First-principles data

When Co5NiPt3 (P31m) is calculated with DFT-HSE06 (remark: doubtful: the reference from which the result counts may be unsound), the Ni2Pt–Co2Pt mixing energy (P-3m1 endmembers as reference) is -71.31 meV/atom.